First-principles data

When Hf-Si-O-N glass (cation ratio Hf:Si = 77:23, N/(N+O) = 0.25) is calculated with r2SCAN+rVV10 (remark: a learned potential made the glass; this method failed its lab check; its conductivities tend to be low), the κAF at 600 K is 0.878 W m-1 K-1.

When amorphous Si85Al15 oxynitride with 52% N is calculated with r2SCAN+rVV10 (remark: a learned potential made the glass; this method failed its lab check; its conductivities tend to be low), the κAF at 100 K is 0.492 W m-1 K-1, the κAF at 150 K is 0.771 W m-1 K-1, the κAF at 200 K is 0.981 W m-1 K-1, the κAF at 250 K is 1.14 W m-1 K-1, the κAF at 400 K is 1.41 W m-1 K-1 and the κAF at 500 K is 1.50 W m-1 K-1.

When indium gallium zinc oxide glass (In0.39Ga0.35Zn0.26O1.37) is calculated with r2SCAN+rVV10 (remark: a learned potential made the glass; this method failed its lab check; its conductivities tend to be low), the κAF at 600 K is 0.883 W m-1 K-1.

When amorphous Si15Se85 is calculated with r2SCAN+rVV10 (remark: a learned potential made the glass; this method failed its lab check; its conductivities tend to be low), the κAF at 600 K is 0.127 W m-1 K-1.

We ran r2SCAN+rVV10 on TaTiOx glass (Ta:Ti = 82:18) (remark: a learned potential made the glass; this method failed its lab check; its conductivities tend to be low) and found that its κAF at 600 K is 0.823 W m-1 K-1.

When amorphous La54Hf24Al22 oxynitride with 48% N is calculated with r2SCAN+rVV10 (remark: a learned potential made the glass; this method failed its lab check; its conductivities tend to be low), the κAF at 100 K is 0.384 W m-1 K-1, the κAF at 150 K is 0.513 W m-1 K-1, the κAF at 200 K is 0.606 W m-1 K-1, the κAF at 250 K is 0.671 W m-1 K-1, the κAF at 400 K is 0.772 W m-1 K-1 and the κAF at 500 K is 0.803 W m-1 K-1.

We ran r2SCAN+rVV10 on amorphous Ge30Se61Te9 (remark: a learned potential made the glass; this method failed its lab check; its conductivities tend to be low) and found that its κAF at 600 K is 0.145 W m-1 K-1.

When AlSiBOx glass (Al:Si:B = 61:25:14) is calculated with r2SCAN+rVV10 (remark: a learned potential made the glass; this method failed its lab check; its conductivities tend to be low), the κAF at 100 K is 0.461 W m-1 K-1, the κAF at 150 K is 0.688 W m-1 K-1, the κAF at 200 K is 0.855 W m-1 K-1, the κAF at 250 K is 0.978 W m-1 K-1, the κAF at 400 K is 1.19 W m-1 K-1 and the κAF at 500 K is 1.26 W m-1 K-1.

When HfMgAlOx glass (Hf:Mg:Al = 74:19:7) is calculated with r2SCAN+rVV10 (remark: a learned potential made the glass; this method failed its lab check; its conductivities tend to be low), the κAF at 100 K is 0.398 W m-1 K-1, the κAF at 150 K is 0.564 W m-1 K-1, the κAF at 200 K is 0.692 W m-1 K-1, the κAF at 250 K is 0.785 W m-1 K-1, the κAF at 400 K is 0.936 W m-1 K-1 and the κAF at 500 K is 0.982 W m-1 K-1.

When amorphous C76H13Si11 at 2.675 g/cm³ is calculated with r2SCAN+rVV10 (remark: a learned potential made the glass; this method failed its lab check; its conductivities tend to be low), the κAF at 100 K is 0.419 W m-1 K-1, the κAF at 150 K is 0.726 W m-1 K-1, the κAF at 200 K is 1.00 W m-1 K-1, the κAF at 250 K is 1.24 W m-1 K-1, the κAF at 400 K is 1.71 W m-1 K-1 and the κAF at 500 K is 1.89 W m-1 K-1.

When Ag–Te–Se glass (15 at.% Ag, 25 at.% Te and 60 at.% Se) is calculated with r2SCAN+rVV10 (remark: a learned potential made the glass; this method failed its lab check; its conductivities tend to be low), the κAF at 100 K is 0.152 W m-1 K-1, the κAF at 150 K is 0.158 W m-1 K-1, the κAF at 200 K is 0.160 W m-1 K-1, the κAF at 250 K is 0.162 W m-1 K-1, the κAF at 400 K is 0.163 W m-1 K-1 and the κAF at 500 K is 0.163 W m-1 K-1.

When zirconium titanium oxide glass (Ti/(Zr+Ti) = 0.36) is calculated with r2SCAN+rVV10 (remark: a learned potential made the glass; this method failed its lab check; its conductivities tend to be low), the κAF at 100 K is 0.507 W m-1 K-1, the κAF at 150 K is 0.739 W m-1 K-1, the κAF at 200 K is 0.906 W m-1 K-1, the κAF at 250 K is 1.02 W m-1 K-1, the κAF at 400 K is 1.21 W m-1 K-1 and the κAF at 500 K is 1.27 W m-1 K-1.